First-principles data

titanium cobalt germanide Ti4Co7Ge6 (Im-3m), at a pressure of 3 GPa by r²SCAN → volume per atom 12.7 Å^3/atom